tetragonal intermetallic Fe<sub>2</sub>RhPt<sub>4</sub>Cu (P4mm) / r²SCAN / volume: 14.0 Å³/atom
MgCoSi2 (Cmcm), (041) surface, no spin / r²SCAN / vacuum work function: 4.21 eV
rhombohedral intermetallic Pr<sub>2</sub>Co<sub>14</sub>Al<sub>3</sub> (R-3m) / r²SCAN (remark: 4f moments left out) / largest atomic magnetic moment: 1.84 Bohr magnetons / magnetization: 0.98 T / spin polarization ratio at the Fermi energy (absolute value): 56 % / energy change from FM to the most stable non-FM ordering: 63 meV per magnetic atom
cubic intermetallic Hf<sub>6</sub>Pd<sub>7</sub>Al<sub>16</sub>(331) (Fm-3m) / r²SCAN+rVV10 / γ<sub>surf</sub>: 2.05 J m-2
As2Se6S (C2/m), (40-1) surface / r²SCAN+D4 / vacuum work function: 4.77 eV
zinc-blende InAs (F-43m) / HSE06+D3 / computed bandgap: 0.60 eV; vs measured: band gap = 0.36 eV (sphalerite, at Γ)
monoclinic calcium palladium antimonide Ca<sub>2</sub>Pd<sub>2</sub>Sb(010) (C2/c) / r²SCAN / γ<sub>surf</sub>: 0.86 J m-2
monoclinic cadmium tantalum oxide Cd<sub>2</sub>Ta<sub>2</sub>O<sub>7</sub>(010) (C2/m) / r²SCAN / γ<sub>surf</sub>: 0.71 J m-2
cubic intermetallic AuBe(111) (P2<sub>1</sub>3) / r²SCAN / γ<sub>surf</sub>: 1.24 J m-2
tetragonal ordered AgGa<sub>0.5</sub>Al<sub>0.5</sub>Te<sub>2</sub> (I-4) / r²SCAN+rVV10 / shear modulus: 17 GPa / modulus of elasticity: 46 GPa
perovskite MnCaO<sub>3</sub>(121) (Pnma) / r²SCAN / γ<sub>surf</sub>: 1.33 J m-2
orthorhombic sodium tin oxide Na<sub>2</sub>Sn<sub>3</sub>O<sub>7</sub> (Pnma) / the study of doping limits (r²SCAN, against HSE06's band edges) / Fermi-level limit for hole doping, measured upward from the top of the valence band: 1.63 eV / upper limit of the Fermi level under n-type doping, measured down from the CBM: 0.02 eV